SnMg3Cs2P4 (Ibam, orthorhombic)
functional: r²SCAN+rVV10
magnetic moment: 0.00 μB/atom

Pt5LaGe3 (Cmc21, orthorhombic)
functional: DFT-PBEsol
magnetic moment: 0.00 μB/atom

(311)-oriented AlTiAu2 surface (Fm-3m, cubic)
functional: r²SCAN+rVV10
vacuum work function: 4.32 eV

(105)-oriented Sn8Zn7CaAs16 surface (I-4, tetragonal)
functional: DFT-r2SCAN
remark: may be polar
surface energy γ: 0.71 J m⁻²